Computed values

According to r2SCAN+rVV10, Cl4ErNa(010) surface in P2/c, #13 has an E_ads of CO (this calculation's functional) of -0.31 eV.
At the r2SCAN+rVV10 level, the (01-12) surface of Cs3Ho2Cl9 in R-3c shows an E_ads of CO (this calculation's functional) of -0.20 eV.
At the r2SCAN+rVV10 level, Cl6ErLi3(10-10) surface in P321, #150 shows an E_ads of CO (this calculation's functional) of -0.68 eV.